Computed values

| Compound | Space group | Case | Functional | Remark | Isotropic ⁶⁹Ga hyperfine coupling a [MHz] | Axial ⁶⁹Ga hyperfine coupling b (A∥ = a + 2b) [MHz] |
|---|---|---|---|---|---|---|
| gallium nitride (GaN) | - | Ga-on-N antisite, charge +1, spin 3/2, about C3v symmetry, nucleus: Ga with 3 N at 1.92 Å and 1 Ga at 2.34 Å, 2.34 Å from the atom with the most spin | DD-PBE0 on HSE06 geometries | the isotropic part lacks core polarization | 54.5 | 23.7 |
| monoclinic IGZO (InGaZnO4) | P2/m | vacancy-Al pair (V_In–Al_Zn), Ga and Zn ordered in rows, charge -1, spin 1/2, on the In site with 6 O at a mean 2.19 Å, about Cs symmetry, nucleus: Ga with 5 O at 1.85 to 2.16 Å, 4.63 Å from the atom with the most spin, mean of 2 alike | HSE06 hybrid DFT | the isotropic part lacks core polarization | -2.86 | 0.25 |
| monoclinic gallium oxide | - | F-C pair (F_O–C_O), charge 0, spin 1/2, on the O site with 3 Ga at a mean 1.91 Å and the O site with 3 Ga at a mean 1.87 Å, about C1 symmetry, nucleus: Ga with 3 O at 1.87 to 1.91 Å and 1 C at 1.89 Å, 1.89 Å from the atom with the most spin | HSE06 hybrid DFT | this charge is never the stable one; the isotropic part lacks core polarization | -181 | 6.44 |